formula; case; method; remark; lowest principal value of the saddle's elastic dipole less the ground state's orientation average (positive if it expands the crystal) [eV]; middle principal value of the saddle's elastic dipole less the ground state's orientation average (positive if it expands the crystal) [eV]; highest principal value of the saddle's elastic dipole less the ground state's orientation average (positive if it expands the crystal) [eV]
3C-SiC; migration of the Se_{Si}–V_{Si} pair, path: the lowest for long-range travel, charge +1; r²SCAN; not checked against measurements; 2.6; 17.9; 23.4